2H-MoTe2 (P63/mmc), interstitial N, in the growth that favours it most, with chemical potentials relative to the elements of -1.03 eV for N
functional: r²SCAN+rVV10 with HSE06 band edges
remark: not converged with the cell's size; a lower state may be missing; not checked against measurements
formation energy E_f of the defect with charge -1 for a Fermi level at the top of the valence band: 3.96 eV

Ta2N (tantalum heminitride) (P-31m), Zn substituting for Ta (Zn(Ta)), rich limits from the elemental reference phases or the onset of spontaneous vacancy formation, neglecting secondary compound phases
functional: r²SCAN
remark: not checked against measurements
dissolution energy of Zn from bulk Zn (Ta-rich): 2.30 eV
dissolution energy of Zn from bulk Zn (N-rich): 0.76 eV

diamond-cubic germanium, vacancy-Li pair (V(Ge)–Li(i)), spin magnetic moments of 1 and 0 μB in charge states -2 and -3, respectively
functional: DD-r²SCAN
remark: such values missed their lab check
Franck-Condon photoionization energy for hole release from charge -2: 0.69 eV

amorphous mixed oxide of indium, gallium and zinc in the atomic proportions 1:2:1, In atom (bonded to 4 O; to 5 O without the defect; 2.91 Å from the defect) at an O vacancy holding one H (charge +1; as H on metal; the missing O was bonded to 1 In, 1 Ga and 1 Zn; nearest metals Zn at 2.0 Å, Ga at 2.0 Å, In at 2.9 Å, Ga at 3.1 Å and Ga at 3.2 Å)
functional: r²SCAN
remark: not checked against measurements; a learned potential made the glass; without the cell's charged background, about 0.2 eV higher per unit of positive charge; with the core hole its sign may differ
ΔE_B(In 1s, initial state) with respect to the pristine-film In average: 1.00 eV
initial-state contribution to the In 1s binding energy shift, referenced to the same atom with no defect present: 0.35 eV

zinc-blende ZnSe (F-43m), Al on Zn's site next to interstitial H, charge 0, atom: Se with 1 Al at 2.44 Å and 3 Zn at 2.46 to 2.48 Å, 2.4 Å from the defect
functional: PBEsol ΔSCF on r²SCAN geometries
remark: such values missed their lab check, which had only other elements
Se 3d core-level binding energy shift from the defect-free crystal: 0.06 eV

ferroelectric o-phase (Pca21) Hf0.5Zr0.5O2 (111) layer between two grounded Ru (0001) contacts, 6 cation planes thick, ordered alloy, hcp Ru strained to fit the film, abrupt single-domain model, polarization counted from cubic fluorite, with Pt in place of the metal of the electrode's first plane at its top interface, polarized away from the top interface, at the interface that the polarization points away from
functional: r²SCAN+rVV10
remark: not checked against measurements
number of contacts per unit area between film Zr and electrode Pt atoms: 8.8 per nm²
shortest Zr(film)–Pt(electrode) distance: 3.22 Å
average Zr(film)–Pt(electrode) bond length: 3.43 Å

reaction Al(CH3)2Cl* → Al(CH3)2* + Cl* on Al-terminated θ-CuAl2(001) precovered with 2.2 Me-amd per nm², 1.83 nm² cell, Me-amd: N,N'-dimethylacetamidinate
functional: harmonic transition-state theory on r²SCAN+rVV10//rev-vdW-DF2
remark: the same calculation in rev-vdW-DF2 missed its lab check on clean surfaces' barriers; the layer rearranges into a lower form than its reference; the layer has a lower arrangement that the search missed; counts from the reactant's rearranged layer; the top may be too high, as its layer is in a higher form than the reactant's; may be too fast, as any rise to the separated fragments isn't counted
log10 of the forward rate constant in s⁻¹ at 200 °C: 8.7
log10 of the forward rate constant in s⁻¹ at 300 °C: 9.5
log10 of the forward rate constant in s⁻¹ at 400 °C: 10.0

α-aluminium oxide (R-3c), Na substituting for Al (Na(Al)), charge +1, spin 3/2, about C3 symmetry, nucleus: O with 4 Al at 1.87 to 2.03 Å, 2.17 Å from the atom with the most spin, mean of 3 alike
functional: r²SCAN on HSE06 geometries
remark: the ground state is unsure; in a test radical the isotropic part was over 25% off the all-electron value
¹⁷O Fermi contact term: -20.6 MHz
axial component of the ¹⁷O hyperfine tensor, (A∥ − A_iso)/2: -16.1 MHz